First-principles data

crystal, symmetry, method, volume [Å³/atom]
AgBi11In20Se48, P1, r2SCAN+rVV10, 28